{"compound": "SiO2 on Si(001) (model 3)", "system": "Si atom (bonded to 1 O at 1.61 Å, 1 S at 2.12 Å and 2 Si at 2.29 to 2.30 Å; bonded to the added S; 2.7 Å into the Si from the interface) at a regular Si-Si bond with added S (charge 0; 1.5 Å into the Si from the interface) in a stack", "method": "PBEsol ΔSCF on HSE06 geometries", "remark": "atoms' shifts narrowly missed their lab check; one small model of the interface; the frozen core made Si's shifts 12% too large in test molecules", "core-level Si 2p binding-energy shift (relative to the mean line inside the Si without the defect) [eV]": 0.96, "initial-state part of the Si 2p shift (relative to the mean line inside the Si without the defect) [eV]": 0.52, "final-state (screening) part of the Si 2p shift (relative to the mean line inside the Si without the defect) [eV]": 0.44}